Simulation summary

spin-polarized r2SCAN+rVV10 on geometries relaxed without spin predicts that a shorted capacitor of polar (Pca21) ZrO2 (001) between Ti-ended TiN(111) electrodes (8 cation planes thick, rock-salt TiN strained to fit the film, abrupt single-domain model, polarization counted from cubic fluorite, with 1 O removed for each outermost cation at its top interface, polarized toward the top interface) (remark: not checked against measurements; the film became distorted at an interface; includes any change in the interface's reconstruction) has an energy change from the stoichiometric interface (relative to O2 at 0 K, uncorrected) of 5.53 eV per O removed.

PBEsol on r2SCAN+rVV10 geometries predicts that a short-circuited Ir(111)/Hf0.5Zr0.5O2(111)/Ir(111) capacitor with the film in the ferroelectric Pca2_1 phase (6 cation planes thick, ordered alloy, fcc Ir strained to fit the film, abrupt single-domain model, polarization counted from cubic fluorite, with 1 O removed for each outermost cation at its top interface, polarized away from the top interface) (remark: not checked against measurements; includes any change in the interface's reconstruction) has an energy change from the stoichiometric interface (relative to O2 at 0 K, uncorrected) of 3.18 eV per O removed.